{"formula": "m-WO3(001)-supported Cu_2 cluster (bare support)", "case": "most stable horizontal arrangement", "xc": "r²SCAN+rVV10", "shortest Cu-Cu bond length in the cluster [Å]": 2.60, "closest contact with a surface O atom [Å]": 1.84, "cluster charge by Bader (QTAIM) partitioning [e]": 1.47, "Hirshfeld net spin population N↑ − N↓ of the cluster [μB]": 0.0, "adhesion energy relative to the free cluster frozen in its supported geometry (positive = bound) [eV]": 4.45}